First-principles data

μ-Fe₇Nb₆ (space group R3̄m), +2% biaxial strain in the (0001) plane; DFT (PBE); net magnetic moment: 0.7 μB per atom